1. Ca2Au2STeF2 (space group P4mm): r2SCAN+rVV10 enthalpy of formation -2.03 eV/atom
2. In3Al3P2As4 (space group P3m1): hybrid DFT (HSE06) (remark: doubtful: it includes the strain energy of another functional's geometry) enthalpy of formation -0.47 eV/atom